Within GW (G0W0 from PBE), ordered Sn$_{0.5}$Si$_{0.5}$O$_{2}$ [Cmmm] (+0.8% biaxial strain in the (100) plane) is found to have a calculated lowest direct bandgap of 3.504 eV. hcp Ir [P63/mmc] (-3% biaxial strain in the (0001) plane) was studied in MEAM (force field) (remark: without LO-TO splitting), where its ω$_{max}$(Γ) equals 278 cm⁻¹. LaBi$_{2}$FeO$_{6}$ [R3] was studied in PBEsol (remark: doubtful), where its orientationally averaged effective hole mass (harmonic average) equals 2.042 m_e. Within Stillinger-Weber (force field), ordered Hg$_{0.75}$Zn$_{0.25}$Se$_{0.25}$Te$_{0.75}$ [R3m] is found to have a lowest optical-branch frequency at the BZ center (negative for an imaginary mode) of 29.22 cm⁻¹.